Computed values

Formula  Functional  Remark  Result
amorphous Bi40Ga27Ti16Te17 oxide  r2SCAN with HSE06's shift  a learned potential made the glass  calculated Tauc band gap 3.811 eV; refractive index at 633 nm 2.216
a-S13Sb52Se21Te14  r2SCAN with HSE06's shift  a learned potential made the glass; this method failed a lab check: Tauc gap, between like materials  calculated Tauc band gap 0.716 eV
a-SiAlOxNy (Si:Al = 91:9, O:N = 19:81)  r2SCAN with HSE06's shift  a learned potential made the glass  calculated Tauc band gap 4.947 eV; refractive index at 633 nm 1.949
a-Ta0.62Mg0.38O1.93  r2SCAN with HSE06's shift  a learned potential made the glass  calculated Tauc band gap 4.956 eV; refractive index at 633 nm 1.962
a-As26Ge34Se31Te9  r2SCAN with HSE06's shift  a learned potential made the glass; this method failed a lab check: Tauc gap, between like materials  calculated Tauc band gap 0.880 eV
a-SiBOxNy (Si:B = 92:8, O:N = 9:91)  r2SCAN with HSE06's shift  a learned potential made the glass  calculated Tauc band gap 4.229 eV; refractive index at 633 nm 1.988
a-HfLaOxNy (Hf:La = 53:47, O:N = 51:49)  r2SCAN with HSE06's shift  a learned potential made the glass  calculated Tauc band gap 3.100 eV; refractive index at 633 nm 2.430
a-Zr0.49Al0.4Ta0.11O1.855  r2SCAN with HSE06's shift  a learned potential made the glass  calculated Tauc band gap 5.193 eV; refractive index at 633 nm 2.004
amorphous Zr57Ta27Al16 oxide  r2SCAN with HSE06's shift  a learned potential made the glass  calculated Tauc band gap 4.883 eV; refractive index at 633 nm 2.113
a-AlSiBOxNy (Al:Si:B = 78:16:6, O:N = 65:35)  r2SCAN with HSE06's shift  a learned potential made the glass  calculated Tauc band gap 4.910 eV; refractive index at 633 nm 1.802
amorphous Si66Zr25Al9 oxide  r2SCAN with HSE06's shift  a learned potential made the glass  calculated Tauc band gap 5.962 eV; refractive index at 633 nm 1.660
a-SiAlZrBOxNy (Si:Al:Zr:B = 69:13:12:6, O:N = 61:39)  r2SCAN with HSE06's shift  a learned potential made the glass  calculated Tauc band gap 3.904 eV; refractive index at 633 nm 1.821
a-La0.55Al0.25Nb0.2O1.7  r2SCAN with HSE06's shift  a learned potential made the glass  calculated Tauc band gap 4.797 eV; refractive index at 633 nm 2.003
amorphous Si69Mg31 oxide  r2SCAN with HSE06's shift  a learned potential made the glass  calculated Tauc band gap 6.113 eV; refractive index at 633 nm 1.530
amorphous Si59B23Al13Zr5 oxynitride with 58% N  r2SCAN with HSE06's shift  a learned potential made the glass  calculated Tauc band gap 3.775 eV; refractive index at 633 nm 1.843
a-In0.9Sn0.05W0.05O1.6  r2SCAN with HSE06's shift  a learned potential made the glass  calculated Tauc band gap 2.307 eV; refractive index at 633 nm 2.140
a-SiAlOxNy (Si:Al = 54:46, O:N = 74:26)  r2SCAN with HSE06's shift  a learned potential made the glass  calculated Tauc band gap 5.532 eV; refractive index at 633 nm 1.685
amorphous Si36Se55Te9  r2SCAN with HSE06's shift  a learned potential made the glass; this method failed a lab check: Tauc gap, between like materials  calculated Tauc band gap 2.298 eV
a-La0.79Mg0.21O1.395  r2SCAN with HSE06's shift  a learned potential made the glass  calculated Tauc band gap 4.810 eV; refractive index at 633 nm 2.034
a-Ge15Se65Te20  r2SCAN with HSE06's shift  a learned potential made the glass; this method failed a lab check: Tauc gap, between like materials  calculated Tauc band gap 1.169 eV
amorphous Si57Al27Mg16 oxide  r2SCAN with HSE06's shift  a learned potential made the glass  calculated Tauc band gap 6.185 eV; refractive index at 633 nm 1.554
a-Al0.53B0.4Si0.07O1.535  r2SCAN with HSE06's shift  a learned potential made the glass  calculated Tauc band gap 6.628 eV; refractive index at 633 nm 1.570
a-HfYZrOxNy (Hf:Y:Zr = 35:34:31, O:N = 66:34)  r2SCAN with HSE06's shift  a learned potential made the glass  calculated Tauc band gap 3.428 eV; refractive index at 633 nm 2.330
a-Se41Si38Te21  r2SCAN with HSE06's shift  a learned potential made the glass; this method failed a lab check: Tauc gap, between like materials  calculated Tauc band gap 1.993 eV
amorphous Hf78Ba11Si11 oxide  r2SCAN with HSE06's shift  a learned potential made the glass  calculated Tauc band gap 5.638 eV; refractive index at 633 nm 1.964
a-HfSiZrOxNy (Hf:Si:Zr = 82:13:5, O:N = 56:44)  r2SCAN with HSE06's shift  a learned potential made the glass  calculated Tauc band gap 3.318 eV; refractive index at 633 nm 2.382
a-As18Ge27Se55  r2SCAN with HSE06's shift  a learned potential made the glass; this method failed a lab check: Tauc gap, between like materials  calculated Tauc band gap 1.491 eV
a-Ge0.29Sn0.27In0.23Zn0.21O1.675  r2SCAN with HSE06's shift  a learned potential made the glass  calculated Tauc band gap 2.623 eV; refractive index at 633 nm 1.979
a-Sb53Se20Te27  r2SCAN with HSE06's shift  a learned potential made the glass; this method failed a lab check: Tauc gap, between like materials  calculated Tauc band gap 0.492 eV
a-Al0.31Ge0.31Ti0.31Si0.07O1.845  r2SCAN with HSE06's shift  a learned potential made the glass  calculated Tauc band gap 4.417 eV; refractive index at 633 nm 1.880
a-Hf0.57Si0.24Mg0.19O1.81  r2SCAN with HSE06's shift  a learned potential made the glass  calculated Tauc band gap 5.761 eV; refractive index at 633 nm 1.889
amorphous Si28Ge19Se40S13  r2SCAN with HSE06's shift  a learned potential made the glass; this method failed a lab check: Tauc gap, between like materials  calculated Tauc band gap 1.598 eV